Computed values

| Compound | Space group | Theory | Volume per atom [A^3/atom] |
|---|---|---|---|
| monoclinic ordered Sn$_{0.2}$Ge$_{0.4}$Si$_{0.4}$ | Cm | MACE-MPA-0 (machine-learned potential) | 24.0 |